Simulation summary

| formula | symmetry | system | functional | remark | result |
|---|---|---|---|---|---|
| SrAg2GeS4 | I222 | (001) surface, 11.4 Å film | mBEEF | doubtful: it includes the strain energy of another functional's geometry | specific surface energy 0.28 J m-2 |
| Al6C3N2 | R-3m | - | PBE0 | - | computed electronic gap between occupied and empty levels 1.154 eV |